Simulation summary

Compound; Space group; Case; Theory; Remark; Result
ε-TaN; #189; H on the N site, 1/18 substitution; r2SCAN-L; -; D(E) averaged from about 0.4 eV below to about 0.4 eV above E_F 0.172 states/eV per atom
TiRb₂Br₆; #225; Sb on the Ti site, 1/4 substitution; N12; -; "total spin magnetic moment of the cell 0.997 μB; maximum local spin moment 0.143 μB"
BaO10; P4/mmm; -; GAM; -; D(E) averaged from about 0.4 eV below to about 0.4 eV above E_F 0.922 states/eV per atom
Al₃Ti; #139; Ta on the Al site (site 5 of 5), x_Ta = 8.33%; OFR2; -; D(E) averaged from about 0.4 eV below to about 0.4 eV above E_F 0.448 states/eV per atom
Ge₅Si₅C₂; #156; -; r2SCAN; -; "length of lattice vector a 3.686 Å; c 18.24 Å"
Al₂Ga₃InP₆; #5; (100) surface plane, d_slab = 17.6 Å; PBEsol; -; calculated band gap E_g 1.01 eV
Ga₃InP₂As₂; #156; neutral vacant Ga site (next to 3 As and 1 P), 32-site supercell, all Δμ = 0 relative to the elemental phases; MACE-MPA-0 (machine-learned potential); -; defect formation energy 2.80 eV
SnIn₄Mg₄; #139; (001) surface plane, d_slab = 8.8 Å; HSEsol; doubtful: it includes the strain energy of another functional's geometry; specific surface energy 0.69 J m-2
Sn₄Rh₆La; #187; In on the Sn site (9-fold site), 1/12 substitution; MS-B86bl; -; D(E) averaged from about 0.4 eV below to about 0.4 eV above E_F 0.501 states/eV per atom
ZnCu₃Au₁₂; #123; -; r2SCAN-L; doubtful: it includes the strain energy of another functional's geometry; heat of formation -0.02 eV per atom
In₅Sr; #191; (10-10) surface plane, d_slab = 17.9 Å; LDA; -; D(E) averaged from about 0.2 eV below to about 0.2 eV above E_F 0.615 states/eV per atom
WTa₂O₆; #136; (001) surface plane, d_slab = 16.9 Å; r2SCAN; -; specific surface energy 1.91 J m-2
Al₂LaCaSi₂; #164; neutral Ca self-interstitial, 24-site supercell, all Δμ = 0 relative to the elemental phases; LDA; doubtful: it includes the strain energy of another functional's geometry; defect formation energy 1.36 eV
AlCuPt; #216; -; PBEsol; -; "D(E) averaged from about 0.2 eV below to about 0.2 eV above E_F 0.358 states/eV per atom; ⟨v_F⟩ 8.667 10⁵ m/s; Hill shear modulus 6.54 GPa; E_Hill 19.34 GPa; elastic constant C11 152.2 GPa; elastic constant C12 138.1 GPa"
Co₂Mo; #63; -; SevenNet-l3i5 (machine-learned potential); -; volume 12.2 Å³ per atom
MgSc2B6; P6/mmm; (10-10) surface, 18.6 Å film; mBEEF; -; D(E) averaged from about 0.2 eV below to about 0.2 eV above E_F 0.199 states/eV per atom
GaAgTe₂; #160; Sb on the Te site (next to 1 Ag and 3 Ga), 1/14 substitution; r2SCAN-L; -; D(E) averaged from about 0.4 eV below to about 0.4 eV above E_F 0.229 states/eV per atom
Ni₃Ti₃Ge₂Si; #189; (10-10) surface plane, d_slab = 21.3 Å; LDA; -; D(E) averaged from about 0.2 eV below to about 0.2 eV above E_F 0.803 states/eV per atom
PdTl2Cl6; Fm-3m; (110) surface, 13.7 Å film; MGGAC; -; calculated band gap E_g 1.51 eV
SrZnSi; P63/mmc; Ga substituting for Si, 1 in 8; HSE06; -; energy of substitution 0.48 eV
ScGaAl; P-6m2; -; r2SCAN; -; "length of lattice vector a 4.353 Å; c 3.239 Å"
Hf₂BN; #63; -; HSE06; -; calculated band gap E_g 0.00 eV
Y3MnAl3Ge2; P-62m; -; PBEsol; not the ground state; "elastic constant C13 65.86 GPa; elastic constant C33 175.5 GPa; elastic constant C44 96.18 GPa; maximum local spin moment 1.972 μB; Poisson's ratio (Voigt–Reuss–Hill average) 0.200; polycrystalline longitudinal sound velocity 5.946 km/s"
TiS₂; #141; As on the Ti site, 1/8 substitution; r2SCAN+rVV10; -; calculated ε(lowest unoccupied) − ε(highest occupied) 0.000 eV
Cs2HfBr5I; I4mm; -; r2SCAN; -; "elastic constant C33 16.28 GPa; elastic constant C44 7.69 GPa; Poisson's ratio (Voigt–Reuss–Hill average) 0.263; polycrystalline longitudinal sound velocity 2.019 km/s; transverse sound velocity v_t of the polycrystalline aggregate 1.145 km/s; Debye temperature (elastic) 112.4 K"
SnSiGe₂Se₈; #5; -; MACE-MPA-0 (machine-learned potential); -; "transverse sound velocity v_t of the polycrystalline aggregate 1.550 km/s; Debye temperature (elastic) 165.6 K"
Sn₂Si₃C₂Ge₃; #119; Pb on the Si site (next to 4 C), 1/15 substitution; SevenNet-l3i5 (machine-learned potential); -; energy of substitution 0.65 eV
ZrCs₂I₃Cl₃; #42; -; r2SCAN; -; "calculated max. energy gap near E_F 2.197 eV; calculated ε(lowest unoccupied) − ε(highest occupied) 2.197 eV"
MnBa₂O₄; #139; -; HSE12s; not the ground state; "D(E) averaged from about 0.4 eV below to about 0.4 eV above E_F 0.060 states/eV per atom; spin polarization near E_F 0.00 %; maximum local spin moment 2.876 μB"
W₂VGeSi₅; #42; (100) surface plane, d_slab = 6.8 Å; r2SCAN; doubtful; specific surface energy 2.16 J m-2
Al₃Ag₄; #160; (11-20) surface plane, d_slab = 5.8 Å; LDA; doubtful; D(E) averaged from about 0.2 eV below to about 0.2 eV above E_F 0.265 states/eV per atom
Zr₅Te₆; #164; P on the Te site (site 3 of 3), 1/18 substitution; r2SCAN; -; D(E) averaged from about 0.4 eV below to about 0.4 eV above E_F 0.555 states/eV per atom